According to DFT (PBEsol), Mg$_{3}$Y$_{4}$Bi (11-20) [R-3m] (13.3 Å film) has a density of electronic states g(E) within roughly 0.2 eV on either side of the Fermi level of 1.049 states/eV per atom.

According to DFT (r2SCAN), Sc$_{2}$NiAl [P4/mmm] has a lattice constant a of 3.241 Å, a c lattice constant of 6.653 Å, a D$_{calc}$ of 4.172 g/cm^3, a mean distance to the closest neighbouring atom of 2.788 Å and a smallest interatomic separation of 2.740 Å.

According to hybrid DFT (HSE06), Si2SO3 [C2] has a Debye temperature from elastic wave velocities of 479.7 K.

According to hybrid DFT (HSE06), BaAu$_{3}$In$_{3}$ [Pmmn] has a density of electronic states g(E) within roughly 0.4 eV on either side of the Fermi level of 0.338 states/eV per atom.